Simulation summary

When ZnNi4Sc5 (#123) is calculated with r2SCAN, the reflectance at 450 nm is 37 %, the reflectance at 550 nm is 33 %, the reflectance at 633 nm is 36 % and the reflectance at 650 nm is 38 %. We ran r2SCAN on CuFeCaC (#129) and found that its reflectance at 450 nm is 45 %, its reflectance at 550 nm is 44 %, its reflectance at 633 nm is 50 % and its reflectance at 650 nm is 51 %.